In₃IrPdTi₃ (P6̄, #174), Zr_Ti defect, site fraction 1/9; HSE06 hybrid DFT; density of states within about 0.4 eV of the Fermi energy: 0.402 states/eV per atom
Fe₃Mn₂ (C2/m, #12), (100) surface plane, 11.5-Å-thick slab; DFT (PBEsol) (remark: doubtful); largest atomic spin magnetic moment: 2.654 Bohr magnetons
Ir₂MgZn₆ (R3̄m, #166); r2SCAN meta-GGA; cell parameter a: 7.328 Å; c lattice constant: 8.086 Å; calculated density: 10.61 g/cc; mean nearest-neighbour distance: 2.479 Å; minimum interatomic distance: 2.409 Å
Ag₃SSe₃Ta (R3m, #160), Au_Ag defect, site fraction 1/12; HSE06 hybrid DFT; calculated largest energy gap near the Fermi level: 2.294 eV; calculated HOMO-LUMO energy gap ΔE_HL: 2.294 eV
TeI4 (P-1), Cl substituting for I (1-fold site), 1 in 24; SOGGA (remark: doubtful: it includes the strain energy of another functional's geometry); substitution energy: -0.33 eV
Fe₃MnSi₄ (R3, #146), Ge_Si defect (next to 6 Fe, 1 Mn and 6 Si), site fraction 1/16; vdW-DF-cx; density of states within about 0.4 eV of the Fermi energy: 0.873 states/eV per atom; spin polarisation of the electronic states near the Fermi level: -7.32 %; net spin magnetization integrated over the cell: 3.168 Bohr magnetons; largest atomic spin magnetic moment: 0.471 Bohr magnetons
CaMg₆Zn₆ (P6/mmm, #191), (101̄1) surface plane, 4.2-Å-thick slab; HSE06 hybrid DFT (remark: doubtful: it includes the strain energy of another functional's geometry); surface formation energy: 0.84 J m-2
CrTa₄W (P4/mmm, #123), (110) surface plane, 4.5-Å-thick slab; SevenNet-l3i5 (machine-learned potential); surface formation energy: 2.12 J m-2
Ca₂RuSi₂ (C2/m, #12), (010) surface plane, 8.5-Å-thick slab; PET-MAD-S 1.6 (machine-learned potential); surface formation energy: 1.29 J m-2
Y2RuF2 (I4/mmm); PET-MAD-S 1.6 (machine-learned potential); atomic volume: 16.2 Å^3/atom
AgF₄Sc (P2₁/c, #14), (010) surface plane, 7.8-Å-thick slab; HISS; calculated minimum vertical band gap: 5.272 eV
Ba₂LaNbO₆ (C2/m, #12); DFT (PBEsol); calculated band-gap energy: 3.10 eV
MgO₆Sn₄Zn, Mg_Sn (q = 0) defect (site 3 of 4) in a sheet, 36 atoms/cell; vdW-DF2 (remark: doubtful); E_vac − E_CBM: 3.14 eV
α-B₂Mo (P6/mmm, #191), Na_Mo defect, site fraction 1/18; HSEsol (remark: doubtful: the cell isn't fully relaxed); density of states within about 0.4 eV of the Fermi energy: 0.358 states/eV per atom
ScZrZn2 (P4/mmm), (110) surface, 9.2 Å film; BLYP; work function Φ: 2.73 eV
MgLa2NbO6 (R-3), (11-20) surface, 11.4 Å film; HSE06 hybrid DFT; ionisation energy: 3.79 eV
Al₃CoNiPtZr₃ (P3, #143), Va_Al (q = 0) defect, pure-element reservoirs, 27-atom supercell; PET-OMat-S (machine-learned potential); energy of formation: 2.45 eV
Mo₂Te₈VW (P1, #1), Te_Mo (q = 0) defect (site 2 of 2), 24 atoms/cell; rVV10 (remark: doubtful: it relaxed to a cell whose proportions differ from the given one's by over 8%); density of states within about 0.4 eV of the Fermi energy: 0.349 states/eV per atom; spin polarisation of the electronic states near the Fermi level: 7.04 %; net spin magnetization integrated over the cell: 1.412 Bohr magnetons; largest atomic spin magnetic moment: 1.164 Bohr magnetons
Co₂Ge₂Pd (P4/mbm, #127); DFT (PBEsol); atomic volume: 12.5 Å^3/atom
Be₂SSe₄Zn₃ (Cm, #8); DFT (PBEsol) (remark: without LO-TO splitting); ω_max(Γ): 536 1/cm
C₂N₃Nb₃V₂ (P3m1, #156), Ta_Nb defect (site 1 of 3), site fraction 1/12; HSE06 hybrid DFT; density of states within about 0.4 eV of the Fermi energy: 0.380 states/eV per atom
Mg₅Si₃Sr₂ (Cmm2, #35), Ba_Sr defect (12-fold site), site fraction 1/6; rMS-RPBEl; density of states within about 0.4 eV of the Fermi energy: 0.259 states/eV per atom
Al₄GaPt (Fddd, #70), Al_Ga (q = 0) defect, pure-element reservoirs, 24-atom supercell; MACE-MPA-0 (machine-learned potential); energy of formation: 0.52 eV
Ge₇Si₂Sn₅ (R3m, #160), Va_Ge (q = 0) defect (site 2 of 7), pure-element reservoirs, 42-atom supercell; PET-OMat-S (machine-learned potential) (remark: doubtful: a label or description may not fit the structure that was computed); energy of formation: 0.02 eV
Nb₃Te₈V, Sb_Te defect (next to 2 Nb and 1 V) in a sheet, 12.5% Sb doping; DFT (PBEsol) (remark: not the ground state; doubtful); work function Φ: 4.53 eV
Al₃Co₂Ni (P3m1, #156); EAM (force field); atomic volume: 12.3 Å^3/atom
As₂Ca₂Ra (P3̄m1, #164), (101̄1) surface plane, 11.2-Å-thick slab; DFT (PBEsol); E_vac − E_CBM: 1.92 eV
O₆Ta₂Ti (P4₂/mnm, #136), Va_Ta (q = 0) defect, 36 atoms/cell; TM; density of states within about 0.4 eV of the Fermi energy: 0.276 states/eV per atom; spin polarisation of the electronic states near the Fermi level: 34.98 %; net spin magnetization integrated over the cell: 2.863 Bohr magnetons; largest atomic spin magnetic moment: 0.719 Bohr magnetons
IrCu (Fddd); r2SCAN meta-GGA; θ_D from the mean sound velocity: 336.9 K
Au₃Cu₂In (Cmmm, #65), (010) surface plane, 19.4-Å-thick slab; DFT (PBEsol); work function Φ: 4.71 eV
NbVAl6 (P4/mmm); r2SCAN meta-GGA; cell parameter a: 3.793 Å; c lattice constant: 8.406 Å
C₂Y (C2/m, #12); DFT-LDA; density of states within about 0.4 eV of the Fermi energy: 0.139 states/eV per atom